Calculated properties

Nb on Hf's site near the interface of amorphous HfO2 on amorphous SiO2, 0.2 Å into the amorphous HfO2 from interface 2, at a site bonded to 7 O; DFT-HSE06 (remark: one site in one model; this method missed its lab check); one third of the trace of the 93Nb hyperfine tensor A, atom with the most spin, charge state -3: -116.7 MHz